Computed values

- cubic PdIn (Pm$\bar{3}$m, no. 221), $\mathrm{Ag_{In}}$ defect, 1 in 16: DFT (PBEsol) substitutional energy 0.30 eV
- tetragonal WSi2 (I4/mmm), Mo substituting for W, under -0.5% of biaxial strain in the (001) plane, 1 in 9: MACE-MPA-0 (machine-learned potential) substitutional energy -0.43 eV
- MnP-type CrP, $\mathrm{Mn_{Cr}}$ defect, 1 in 16: DFT (PBEsol) substitutional energy -0.08 eV
- trigonal ZrSnTe$_{4}$ (P$\bar{3}$m1, no. 164), $\mathrm{Ga_{Sn}}$ defect, 1 in 4: PET-MAD-S 1.6 (machine-learned potential) (remark: doubtful: it includes the strain energy of another functional's geometry) substitutional energy 0.27 eV
- hexagonal close-packed Ag, $\mathrm{Mg_{Ag}}$ defect, 1 in 36: DFT (PBEsol) substitutional energy -0.83 eV
- rhombohedral Sn$_{2}$Si$_{3}$C$_{5}$ (R3m, no. 160), $\mathrm{Bi_{Si}}$ defect (site 2 of 3), 1 in 9: MACE-MPA-0+D3(BJ) (machine-learned potential) substitutional energy 3.25 eV
- tetragonal Ti$_{5}$CN$_{4}$ (I4/m, no. 87), $\mathrm{W_{Ti}}$ defect (next to 2 C and 4 N), 1 in 15: TPSS (remark: doubtful: it includes the strain energy of another functional's geometry) substitutional energy 2.97 eV
- triclinic LaCu$_{2}$InO$_{4}$ (P$\bar{1}$, no. 2), $\mathrm{Sn_{In}}$ defect, 1 in 4: DFT (PBE) (remark: doubtful: it relaxed to a cell whose proportions differ from the given one's by over 8%) substitutional energy 0.77 eV
- hexagonal KMo$_{2}$AgC$_{2}$ (P$\bar{6}$m2, no. 187), $\mathrm{Pt_{Ag}}$ defect, 1 in 4: DFT (PBE) substitutional energy -0.75 eV
- orthorhombic GaN (Cmc2$_{1}$, no. 36), $\mathrm{Zn_{Ga}}$ defect, under -1.2% of biaxial strain in the (11-20) plane, 1 in 16: PET-OMat-S (machine-learned potential) substitutional energy 1.72 eV
- In2Al2P3As (Pm), Si substituting for As, 1 in 4: DFT (PBE) (remark: doubtful: it includes the strain energy of another functional's geometry) substitutional energy 1.66 eV
- Os (P63/mmc), Ru substituting for Os, 1 in 36: MACE-MPA-0 (machine-learned potential) substitutional energy -0.02 eV
- tetragonal Pb$_{3}$S$_{2}$Se (I4/mmm, no. 139), $\mathrm{Cl_{S}}$ defect, 1 in 10: DFT (PBE) substitutional energy -0.29 eV
- monoclinic Mg$_{2}$Zn$_{2}$SeTe$_{3}$ (Pm, no. 6), $\mathrm{P_{Te}}$ defect (site 3 of 3), under +2% of biaxial strain in the (001) plane ({0001} on the underlying hexagonal axes), 1 in 12: PET-OMat-S (machine-learned potential) substitutional energy 1.09 eV
- Ga3AlSb2As2 (P-4m2), Zn substituting for Al, 1 in 4: PBEsol+D3(BJ) (remark: doubtful: it includes the strain energy of another functional's geometry) substitutional energy 0.71 eV
- orthorhombic SiC (Pmma, no. 51), $\mathrm{P_{Si}}$ defect (next to 4 C), 1 in 16: WC (remark: doubtful: it includes the strain energy of another functional's geometry) substitutional energy 1.54 eV